DFT results

| compound | symmetry | system | functional | remark | result |
|---|---|---|---|---|---|
| Pb₂MnO₂Cl₂ | I4/mmm | - | rVV10 | without LO-TO splitting | highest phonon wavenumber at q = 0 (without LO–TO splitting) 421 cm^-1 |
| K2Cd2OSe2 | C2/m | - | DFT-PBEsol | doubtful | static dielectric constant ε0 13 |
| Li₂LuO₆Br | R-3 | P = 8 GPa | vdW-DF2 | - | theoretical min. direct gap 0.820 eV |
| AgBiSCl₂ | Cmcm | - | TM | doubtful: it includes the strain energy of another functional's geometry | E_form -0.7 eV/atom |